DFT results

## Co3Fe5B4 (space group #8)
r²SCAN+rVV10 results
D(E) averaged from about 0.4 eV below to about 0.4 eV above EF: 0.520 states/eV per atom
electron spin polarization in an energy window around EF: -52.26 %
highest spin moment of any atom: 2.666 μ_B

## Bi3Pt4SbSe4 (space group #8)
DFT-LDA results
remark: doubtful: the average over energy may be far from the value at the Fermi level itself, and can even change the other way
D(E) averaged from about 0.4 eV below to about 0.4 eV above EF: 0.424 states/eV per atom

## Ga5NiU (space group #123), neutral Ni on the Ga site (12-fold site), 28-atom cell
HSE12s results
remark: not the ground state
D(E) averaged from about 0.4 eV below to about 0.4 eV above EF: 0.298 states/eV per atom
electron spin polarization in an energy window around EF: -6.92 %
highest spin moment of any atom: 1.971 μ_B

## Al3Ga4Ag (space group #2)
r²SCAN results
D(E) averaged from about 0.4 eV below to about 0.4 eV above EF: 0.374 states/eV per atom

## SnLa4SbSe2 (space group #10), neutral Sn monovacancy, 32-atom cell
HSEsol results
D(E) averaged from about 0.4 eV below to about 0.4 eV above EF: 0.355 states/eV per atom

## Zn2Cu3Ta (space group #123), neutral Ta monovacancy, 24-atom cell
HISS results
D(E) averaged from about 0.4 eV below to about 0.4 eV above EF: 0.336 states/eV per atom

## Zn3CuPt (space group #15), Cd substituting for Cu, 1 in 6
HSE results
D(E) averaged from about 0.4 eV below to about 0.4 eV above EF: 0.232 states/eV per atom

## WC-type NbN, Cr substituting for Nb, 1 in 18
r²SCAN results
D(E) averaged from about 0.4 eV below to about 0.4 eV above EF: 0.114 states/eV per atom

## NbAu2 (space group P6/mmm), W substituting for Nb, 1 in 9
r²SCAN+rVV10 results
D(E) averaged from about 0.4 eV below to about 0.4 eV above EF: 0.395 states/eV per atom

## Al4NiLa2Ge2 (space group #139), Ca substituting for La, 1 in 8
HSE results
D(E) averaged from about 0.4 eV below to about 0.4 eV above EF: 0.338 states/eV per atom

## In4N3As (space group #8), Ge substituting for In (next to 4 N), 1 in 16
GGA-PBEsol results
D(E) averaged from about 0.4 eV below to about 0.4 eV above EF: 0.123 states/eV per atom

## L12 SnNi3 (space group #221), Nb substituting for Sn, 1 in 8
r²SCAN results
D(E) averaged from about 0.4 eV below to about 0.4 eV above EF: 0.606 states/eV per atom

## HfTiSSe3 (space group C2/m)
SOGGA results
D(E) averaged from about 0.4 eV below to about 0.4 eV above EF: 0.255 states/eV per atom

## V4ZrHf (space group #216)
HISS results
D(E) averaged from about 0.4 eV below to about 0.4 eV above EF: 1.539 states/eV per atom

## LaIrSb (space group P31m)
BLYP results
D(E) averaged from about 0.4 eV below to about 0.4 eV above EF: 0.563 states/eV per atom

## Al3W (space group #25), Mo substituting for W, 1 in 8
r²SCAN results
D(E) averaged from about 0.4 eV below to about 0.4 eV above EF: 0.317 states/eV per atom